Simulation summary

At the HSE level, ZrPd2Mg (space group P6_3/mmc) shows a formation energy from the elements of -0.77 eV atom⁻¹.
According to AM05, ZrVC (space group Cmmm) (remark: doubtful: it includes the strain energy of another functional's geometry) has a formation energy from the elements of -0.52 eV atom⁻¹.